Simulation summary

At the HSE06 level, O vacancy with added F near the amorphous SiO2/amorphous InGaZnO4 interface (1.3 Å into the a-InGaZnO4 from interface 1) (remark: one site in one model; a lower structure may be missing; not checked against measurements) shows a fluorine binding energy with respect to interstitial F 5.1 Å into amorphous InGaZnO4 (positive = bound), Fermi level at the valence-band maximum of amorphous InGaZnO4 of 1.83 eV and a binding energy versus interstitial F 5.1 Å into amorphous InGaZnO4, positive if bound, EF at the center of the a-InGaZnO4 band gap of 1.83 eV.